Calculated properties

When a (110)-oriented surface of zinc-blende gallium bismuthide is calculated with r²SCAN+rVV10, the surface formation energy is 0.53 J/m^2.

We ran r2SCAN meta-GGA on a (102)-oriented surface of CuHfSi2 in P4/nmm and found that its surface formation energy is 1.78 J/m^2.

When a (010)-oriented surface of Ti3Hf2BN4 in C2/m is calculated with r2SCAN meta-GGA, the surface formation energy is 1.65 J/m^2.

When a (11-20)-oriented surface of magnesium zirconate in R3c is calculated with r2SCAN meta-GGA, the surface formation energy is 1.67 J/m^2.

We ran r2SCAN meta-GGA on a (101)-oriented surface of chalcopyrite silver aluminum telluride and found that its surface formation energy is 0.33 J/m^2.

When a (101)-oriented surface of Ga4Ba3O9 in P-1 is calculated with r2SCAN meta-GGA, the surface formation energy is 0.79 J/m^2.

When a (103)-oriented surface of Al2Pt2Sr in I4/mmm is calculated with r2SCAN meta-GGA, the surface formation energy is 1.06 J/m^2.

We ran r2SCAN meta-GGA on the (101) surface of ThNiAs2 in P4/nmm (remark: perhaps lowered by a distortion) and found that its surface formation energy is 1.07 J/m^2.

We ran r2SCAN meta-GGA on a (112)-oriented surface of Ga2Cd2Sr in I4/mmm and found that its surface formation energy is 0.82 J/m^2.

When the (100) surface of β-Ga2O3 in C2/m is calculated with r2SCAN meta-GGA, the surface formation energy is 0.68 J/m^2.

We ran r2SCAN meta-GGA on the (105) surface of BaCu2S2 in I41/amd and found that its surface formation energy is 0.44 J/m^2.

When the (11-1) surface of FeSbTe in P21/c is calculated with r2SCAN meta-GGA, the surface formation energy is 0.73 J/m^2.

When a (10-10)-oriented surface of Ga2Mg3Se6 in R3 is calculated with r2SCAN meta-GGA, the surface formation energy is 0.46 J/m^2.

We ran r2SCAN meta-GGA on a (101)-oriented surface of L10 AuAg in P4/mmm and found that its surface formation energy is 0.91 J/m^2.

We ran r²SCAN+rVV10 on a (111)-oriented surface of SnBaS3 in Pnma and found that its surface formation energy is 0.60 J/m^2.

When the (110) surface of Zn2Sn2Sb3N in C2 is calculated with r2SCAN meta-GGA, the surface formation energy is 0.46 J/m^2.